compound & symmetry & functional & formation enthalpy [eV/atom] \\
\hline
AcAuN & C2/m & r2SCAN+rVV10 & -0.88 \\